First-principles data

When BaCa3Ir2Ag2N2 in Fmmm, #69 is calculated with rev-vdW-DF2 (remark: doubtful: it includes the strain energy of another functional's geometry), the energy of mixing from Ba2IrAgN and Ca2IrAgN in the P4/mmm structure is 49.26 meV/atom.